When LaFeO3 (orthorhombic perovskite, Pnma) is measured, the saturation moment per atom is 0.0088 μB (single crystal, in a saturating field, weak ferromagnetic moment of canted antiferromagnet).
Task: estimate the PBE result for rhombohedral LaFeO3 in R-3c (spins ferromagnetic).
Answer: net spin moment 0.69 μB/atom

Q: What does PET-OMat-S (machine-learned potential) give for InGa4P2Sb3 in R3m?
A: The lowest optical-branch frequency at the BZ center (negative for an imaginary mode) is 32.30 1/cm.

When TiO2 (P42/mnm) is measured, the band gap is 3.1 eV (rutile, nominal reported gap).
Task: estimate the GW (G0W0@PBE) result for rutile titanium dioxide in P42/mnm.
Answer: theoretical electronic band gap 3.23 eV

Q: What does BLYP+D3(BJ)-ATM give for La3ScO6 in Cm (remark: doubtful)?
A: The electron effective mass is 3.04 m₀.

Task: estimate the PBE result for a sheet of SnSe (+3% biaxial strain in its plane).
Answer: CBM depth below vacuum 3.65 eV

Q: What does PBE give for YGaAl6N8 in C2/m?
A: The theoretical minimum direct energy gap is 2.886 eV.

Task: estimate the r2SCAN+D3(BJ) result for AlNbAs2Cl2 in P2/m (at a pressure of 4 GPa).
Answer: cell volume per atom 19.0 A^3/atom

Task: estimate the GFN1-xTB (tight binding) result for Mo4SSe7 in P3m1 (-2.4% biaxial strain in the (0001) plane) (remark: doubtful: it relaxed to a cell whose proportions differ from the given one's by over 8%).
Answer: cell volume per atom 19.1 A^3/atom

Q: What does r2SCAN+D3(BJ) give for Au5HCl4 in I4/mmm (on the lattice of Au5HBr4)?
A: The lowest optical-branch frequency at the BZ center (negative for an imaginary mode) is -495.5 1/cm.

Task: estimate the PBE result for ScInN2 in P4/mmm (+1.5% [001] uniaxial strain) (remark: without LO-TO splitting).
Answer: highest-frequency Γ mode without LO–TO splitting 468 1/cm

Q: What does GLLB-SC give for Ge3SSeTe in Cm (+6.75% shear strain between [010] and [001])?
A: The electron effective mass is 0.26 m₀.

In the lab, unstrained NiAs (niccolite, P63/mmc) shows a band gap of 0 eV (metallic, no gap).
Task: estimate the LDA result for nickeline (nickel arsenide) (+2.25% strain along [11-20], no Poisson relaxation).
Answer: theoretical electronic band gap 0.00 eV